Compound  Space group  Case  Method  Remark  Result
bixbyite In₂O₃  Ia3̄, #206  aluminum dopant on an indium site, In site with O coordination number 6 and average bond distance 2.19 Å, supercell moment 1 μB for charge +1, 0 μB for charge 0, metastable atomic arrangement for charge 0  HISS  such values missed their lab check  E_em for electron capture at q = +1 (vertical, if radiative) 0.91 eV
Ag + W system (two neutral atoms in free space)  -  lowest state identified, negative values mean the tungsten end is negative  scalar-relativistic r2SCAN  -  electric dipole moment at an internuclear distance of 0.4 Å -0.58 D; electric dipole moment at an internuclear distance of 0.45 Å 0.84 D; electric dipole moment at an internuclear distance of 0.5 Å 1.60 D; electric dipole moment at an internuclear distance of 0.6 Å -0.29 D; electric dipole moment at an internuclear distance of 0.7 Å 2.46 D; electric dipole moment at an internuclear distance of 0.8 Å 3.02 D
amorphous InGaZnO4 of low density (5.24 g/cm³)  -  O atom (bonded to 1 In, 1 Ga and 1 Zn at 1.84 to 2.08 Å) (the lower in coupling of 2 such), defect-free, quenched sample 5  LAK on r2SCAN geometries  such values missed their lab check; a learned potential made the glass; the sign means little, as η is near 1  NQCC C_Q for ¹⁷O -4.37 MHz
the Σ19 (116)[1-10] symmetric tilt grain boundary in bcc Ta  -  -  DFT-r2SCAN  not checked against measurements  reversible work of separation into plain, relaxed crystal faces 4.32 J/m^2; perfect-crystal cleavage energy for the planes of the boundary 5.76 J/m^2